| Compound | Space group | Case | Functional | Remark | Result |
|---|---|---|---|---|---|
| Ir(CH2CHCH2)(CO)2* → Ir(CH2CHCH2)(CO)* + CO* on Ir(100) | - | - | r2SCAN+rVV10//rev-vdW-DF2 | this method puts whole depositions too far uphill | reaction energy at infinite separation of the adsorbed species -0.60 eV |
| HfZrO4 | Cmmm | Sc on Zr's site | DD-RSH-CAM | this method missed its lab check on levels | 0–0 transition energy for electron capture starting from charge state 0 5.13 eV; Franck–Condon shift for electron capture at charge 0 1.64 eV; average vibrational quantum for electron capture by a centre of charge 0 50 meV; Huang–Rhys factor S (lower bound, electron capture, q = 0) 32.8; classical barrier for nonradiative electron capture in the 0 charge state 1.85 eV; PL peak position for radiative electron capture by the 0 charge state 3.49 eV |
| H/Si(001)-(2×1) surface subjected to −3.0% in-plane biaxial strain | - | neutral N atom on Si's site, 2.22 nm² supercell | r2SCAN+rVV10 | includes a rearrangement of the surface; its k-points omit Γ, so the gap may be too wide; the dopant has lost some of that site's bonds | E_HOMO (vs. vacuum), N in the first subsurface atomic layer -4.48 eV; LUS of the slab with N in the second atomic layer vs. E_vac -3.75 eV |
| hydroxylated monoclinic HfO2(-111), with 2.3 terminal OH, 2.3 bridging OH and 2.3 H2O per nm² | - | surface Hf atom (bonded to 6 O, and to O of the adsorbate; 2.0 Å below the adsorbate-free surface's top heavy atom) beside adsorbed atomic O, coverage 0.76 per nm² | r2SCAN ΔSCF on r2SCAN+rVV10 geometries | its lab check passed, but had no case like this; less sure for a transition metal in a compound | Hf 4f7/2 relative binding energy (substrate line set to zero) 0.06 eV; initial-state Hf 4f7/2 chemical shift referenced to the substrate signal -0.12 eV; Hf 4f7/2 XPS shift due to final-state effects, measured from the substrate's own peak 0.18 eV |
| nitrogen vacancy near the interface of (0001)-oriented GaN with HfO2 | - | 6.2 Å into the GaN from interface 2, the N face, (000-1), of GaN against HfO2, total charge +2, reaction: H in the N vacancy → the vacancy + H on a nearby anion | HSE06 + transition-state theory with a kT/h prefactor | one path at one site in one model; an end point may not be fully relaxed; a higher saddle may be missing; not checked against measurements | log10(kf/s⁻¹) with zero-point energy correction at 125 °C -15.6; log10(kf/s⁻¹) with zero-point energy correction at 400 °C -3.7 |
| the reaction Ru(Me-amd)2(CO)2* → Ru(Me-amd)(CO)2* + Me-amd* on Ru(0001) precovered with 5.0 H per nm² | - | 1.59 nm² cell, Me-amd: N,N'-dimethylacetamidinate | optB88-vdW//rev-vdW-DF2 | the same calculation in rev-vdW-DF2 missed its lab check on clean surfaces' barriers; the search may have missed a lower arrangement of the layer | Ea from the adsorbed reactant 0.37 eV; transition-state energy referenced to the vapor-phase reactant -4.05 eV |
| (111)Si/SiO2 structure (model no. 2) | - | O dangling bond (backed by one Si) (charge -1; 0.8 Å into the amorphous SiO2 from the interface; nearest its centre are O at 0.0 Å, Si at 1.5 Å and O at 3.0 Å) in a stack | PBEsol on HSE06 geometries | atoms' shifts narrowly missed their lab check; one small model of the interface | O 1s ΔBE due to the defect (initial state, single atom, r = 0.0 Å from the defect centre) -2.77 eV; Si 2p ΔBE due to the defect (initial state, single atom, r = 1.5 Å from the defect centre) -1.44 eV; O 1s ΔBE due to the defect (initial state, single atom, r = 3.0 Å from the defect centre) -0.94 eV; Si 2p ΔBE due to the defect (initial state, single atom, r = 3.3 Å from the defect centre) -0.56 eV; O 1s ΔBE due to the defect (initial state, single atom, r = 3.3 Å from the defect centre) -0.58 eV; mean initial-state Si 2p core-electron binding energy shift (ΔCEBE) induced by the defect on 3 atoms lying 3.4 Å from its centre -0.52 eV |
| interstitial H near the interface of GeO2 on Ge(110) | - | 5.6 Å into the amorphous GeO2 from interface 2, bonded to 1 O at charge +1, bonded to 1 O at charge -1 | HSE06 | one site in one model; its rebonding leaves an atom further out short of a bond; the H stays a proton, with its electrons on the stack's own atoms | total spin magnetic moment (q = 0) 1 Bohr magnetons; shortest bond distance from the H atom, to a neighbouring O, charge state 0 0.970 angstrom; atomic charge of H in the intrinsic atomic orbital basis, charge state 0 0.39 e; maximum on-site spin moment from Hirshfeld partitioning, on Ge, charge state 0 0.46 Bohr magnetons |